Calculated properties

r²SCAN+U run on BaCr(PO4)2 [C2/m], at 600 K finished: lattice thermal conductivity along the a axis within a single 100 nm grain = 1.5 W/(m·K), lattice contribution to the thermal conductivity along b within one grain of size 100 nm = 2.4 W/(m·K), c-axis lattice thermal conductivity of a single 100 nm grain = 0.97 W/(m·K)
r²SCAN run on ZrPO4 [Cm], at 300 K finished: lattice thermal conductivity along the a axis within a single 100 nm grain = 4.0 W/(m·K), lattice contribution to the thermal conductivity along b within one grain of size 100 nm = 5.4 W/(m·K), c-axis lattice thermal conductivity of a single 100 nm grain = 2.9 W/(m·K)
r²SCAN run on SrCaTi2Ge2O10 [P21], at 300 K finished: lattice thermal conductivity along the a axis within a single 100 nm grain = 2.8 W/(m·K), lattice contribution to the thermal conductivity along b within one grain of size 100 nm = 2.5 W/(m·K), c-axis lattice thermal conductivity of a single 100 nm grain = 2.6 W/(m·K)
r²SCAN+rVV10 run on RbBiTe2 [R-3m], at 300 K finished: lattice thermal conductivity along the a axis within a single 100 nm grain = 1.5 W/(m·K), lattice contribution to the thermal conductivity along b within one grain of size 100 nm = 1.5 W/(m·K), c-axis lattice thermal conductivity of a single 100 nm grain = 1.1 W/(m·K)